compound & symmetry & method & result \\
\hline
FeAu & P4/mmm & r2SCAN & mean Bader basin volume (Fe) 11.3 Å³; mean Bader basin volume (Au) 18.8 Å³ \\
AlNbO4 & P2/c & r2SCAN shifted to the HSE06 gap & refractive index at long wavelengths 2.13; electronic permittivity 4.55; refractive index at 589 nm 2.19; birefringence at long wavelengths 0.139; birefringence at 589 nm 0.152; Abbe number 30 \\
Ti2Pt3Cu3 & R32 & r2SCAN & absorption of a small sphere in water (400 to 700 nm) 9.6 μm²/μm³; absorption of a small sphere in water (700 to 1350 nm) 3.6 μm²/μm³ \\
Ti2FeAu & P4/mmm & r2SCAN & states at the Fermi level per eV per atom of its element (Ti 3d) 0.86; states at the Fermi level per eV per atom of its element (Fe 3d) 0.38; states at the Fermi level per eV per atom of its element (Au 5d) 0.15 \\
AuSbTeO6 & P-31c & r2SCAN & field gradient Vzz (O) -11.5 ×10²¹ V/m²; field gradient's asymmetry (O) 0.79; quadrupole coupling size (O) 7.14 MHz; highest NQR line (O) 1.96 MHz \\
Bi8S3 & R-3m & r2SCAN+rVV10 & mean Bader basin volume (Bi) 32.0 Å³; mean Bader basin volume (S) 27.5 Å³ \\
Cu2Fe3Sn(PO4)6 & P1 & r2SCAN+U & sizes of spin moments (with spin-orbit coupling, Cu) 0.82 μB; sizes of spin moments (with spin-orbit coupling, Fe) 3.97 μB; net spin moment (with spin-orbit coupling) 4.38 μB per formula unit \\
TaNb6Sn & Pm-3 & r2SCAN & nearest neighbours (Nb–Nb) 2.57 Å; nearest neighbours (Ta–Nb) 2.94 Å; nearest neighbours (Nb–Sn) 2.97 Å \\